Computed values

Ba1 O16 Sm2 W4 (001) surface (C2/c) by r2SCAN meta-GGA (remark: 4f levels left out) → semilocal electron affinity 1.99 eV, semilocal ionisation energy 6.39 eV
Ge6 In1 Te8 (R-3) by r²SCAN+rVV10 → barrier to sliding 9.93 meV/Å², barrier to sliding, at the harder gap if there are two 9.93 meV/Å²